Computed values

| crystal | symmetry | case | functional | CBM depth below vacuum [eV] |
|---|---|---|---|---|
| Ca5 Ga2 Sb6 | No. 55 | (1 1 0) surface plane, outermost layer Ga, subsurface Sb, from the bulk band edges | HSE06 | 4.26 |
| Ca3As4 | Fdd2 | (130) surface, ending in 2 As over 3 Ca, from the bulk band edges | HSE06 | 3.33 |
| Bi1 O6 V1 Zn2 | No. 2 | (0 1 0) surface plane, outermost layer O, subsurface ZnO, from the bulk band edges | r2SCAN | 4.32 |
| Cr3 La2 Mo1 O12 Sr2 | No. 12 | (1 1 $\bar{3}$) surface plane, outermost layer 4 O, subsurface O, from the bulk band edges | HSE06 | 3.77 |